According to r²SCAN, orthorhombic platinum silicide (Pnma) has a mean Bader atomic volume of platinum of 19.7 Å³ and a mean Bader atomic volume of silicon of 10.5 Å³.
According to r²SCAN, In$_4$PtYb (Cmcm) has a mean Bader atomic volume of ytterbium of 18.3 Å³, a mean Bader atomic volume of platinum of 25.4 Å³ and a mean Bader atomic volume of indium of 23.9 Å³.
At the r²SCAN level, Al$_{10}$Ba$_3$GeO$_{20}$ (C2/m) shows a mean Bader atomic volume of barium of 23.5 Å³, a mean Bader atomic volume of aluminum of 3.5 Å³, a mean Bader atomic volume of germanium of 6.0 Å³ and a mean Bader atomic volume of oxygen of 15.3 Å³.
At the r²SCAN level, Ga$_7$Mg (Fm$\bar{3}$m) shows a mean Bader atomic volume of magnesium of 6.3 Å³ and a mean Bader atomic volume of gallium of 19.5 Å³.
At the r²SCAN level, Hf$_2$MgSc$_4$ (R$\bar{3}$m) shows a mean Bader atomic volume of scandium of 20.6 Å³, a mean Bader atomic volume of magnesium of 22.2 Å³ and a mean Bader atomic volume of hafnium of 27.0 Å³.
According to r²SCAN, Al$_2$CuNi$_9$ (P4/mmm) has a mean Bader atomic volume of nickel of 12.3 Å³, a mean Bader atomic volume of copper of 10.5 Å³ and a mean Bader atomic volume of aluminum of 4.9 Å³.
According to r²SCAN, CoNi$_{12}$Rh$_3$ (P4/mmm) has a mean Bader atomic volume of cobalt of 10.4 Å³, a mean Bader atomic volume of nickel of 10.6 Å³ and a mean Bader atomic volume of rhodium of 14.5 Å³.
According to r²SCAN, GaSi$_2$V$_5$ (I4/mcm) has a mean Bader atomic volume of vanadium of 11.4 Å³, a mean Bader atomic volume of gallium of 17.2 Å³ and a mean Bader atomic volume of silicon of 16.1 Å³.